DFT results

Compound  Space group  System  Theory  Remark  Result
C$_{10}$H$_{14}$Cl$_{2}$N$_{4}$O$_{7}$P$_{2}$  No. 15  carbon vacancy (VC), 8f site, fractional coordinates 0.12, 0.17, 0.4  r²SCAN+rVV10 with HSE06 band edges  further charges may be stable  transition level above valence band (+2/0) 0.97 eV; transition level below conduction band (+2/0) 2.64 eV; transition level above valence band (0/-1) 2.50 eV; transition level below conduction band (0/-1) 1.11 eV
AlNi$_{2}$O$_{4}$  No. 227  (100) facet, half a layer of Al termination above Ni$_{2}$O$_{4}$  DFT (r2SCAN)  -  tensile surface stress averaged over directions 0.7 N/m
V2WO8  Cm  O vacancy, site 2a at 0.0 0 0.62  DD-RSH-CAM  further charges may be stable  transition level above valence band (+2/+1) 1.82 eV; transition level below conduction band (+2/+1) 1.92 eV
Lu$_{2}$Ru$_{0.25}$Sn$_{1.75}$O$_{7}$  No. 227  configurationally random alloy  DFT (r2SCAN)  -  mixing energy 2.9 meV/atom; interaction parameter 0.146 eV per shared site; net spin moment 0.00 μB/atom; density 8.53 g/cm³; volume above Vegard's law 0.0 %
Zr$_{2}$SeS$_{3}$  No. 12  (100) facet, Se termination above 3 S  r²SCAN+rVV10  -  surface energy 0.14 J/m2
β-Si$_{3}$N$_{4}$  -  aluminum incorporated on the silicon sublattice next to oxygen in an interstitial position (Al$_\text{Si}$–O$_\text{i}$)  hybrid DFT (HSE06)  the host may rearrange around Al_Si–O_i(-3)  transition level above valence band (-1/-3) 2.99 eV; transition level below conduction band (-1/-3) 2.79 eV
HfZrO4  Pc  F on O's site next to Sc on Hf's site, an ordered alloy  hybrid DFT (HSE06)  -  transition level above valence band (+1/0) 0.48 eV; transition level below conduction band (+1/0) 5.10 eV; transition level above valence band (0/-1) 5.45 eV; transition level below conduction band (0/-1) 0.13 eV; transition level above valence band (-1/-2) 5.50 eV; transition level below conduction band (-1/-2) 0.08 eV
MoTmO$_{4}$F  No. 12  oxygen-on-fluorine antisite (OF)  r²SCAN with HSE06 band edges  further charges may be stable  zero phonon line (hole capture at charge -1) 2.93 eV; relaxation energy (hole capture at charge -1) 1.45 eV; mean phonon energy (hole capture at charge -1) 40 meV; lower bound on the Huang Rhys factor (hole capture at charge -1) 35.9; classical barrier to nonradiative capture (hole capture at charge -1) 0.38 eV; emission peak if radiative (hole capture at charge -1) 1.48 eV
Zn$_{3}$CdSe$_{4}$  No. 215  (100) facet, half a layer of Zn termination above 2 Se  DFT (r2SCAN)  -  outer atoms move out from slab middle (Zn) -1.22 Å
chalcopyrite CuAlS2  I-42d  (102) surface, ending in CuAlS2 over CuAlS2  DFT (r2SCAN)  -  surface energy 0.71 J/m2
Ca$_{4}$SrSe$_{5}$  No. 12  (010) facet, Ca4SrSe5 termination above Ca4SrSe5, from the bulk band edges  r²SCAN+rVV10  -  electron affinity 2.54 eV
Cu2ZnGeSe2S2  Pmn21  N on S's site, site 2a at 0 0.34 0.11  r²SCAN with HSE06 band edges  -  unpaired electrons (charge 0) 1; unpaired electrons (charge -1) 0.00
YOF  Pnma  Y vacancy  hybrid DFT (HSE06)  further charges may be stable  transition level above valence band (+2/+1) 1.18 eV; transition level below conduction band (+2/+1) 5.47 eV; transition level above valence band (+1/0) 1.38 eV; transition level below conduction band (+1/0) 5.28 eV; transition level above valence band (0/-3) 1.95 eV; transition level below conduction band (0/-3) 4.71 eV
GeSi3O8  P3221  Al on Ge's site  hybrid DFT (HSE06)  further charges may be stable  transition level above valence band (0/-1) 1.31 eV; transition level below conduction band (0/-1) 5.66 eV
Co$_{4}$Sr$_{3}$BaO$_{12}$  No. 1  (011) facet, 2 Sr termination above 2 O, from the bulk band edges  r²SCAN+U  -  electron affinity 3.16 eV
Li2HfF6  P-31m  Mg on Li's site  r²SCAN with HSE06 band edges  further charges may be stable  zero phonon line (hole capture at charge 0) 7.85 eV; relaxation energy (hole capture at charge 0) 1.56 eV; mean phonon energy (hole capture at charge 0) 67 meV; lower bound on the Huang Rhys factor (hole capture at charge 0) 23.1; classical barrier to nonradiative capture (hole capture at charge 0) 6.35 eV; emission peak if radiative (hole capture at charge 0) 6.29 eV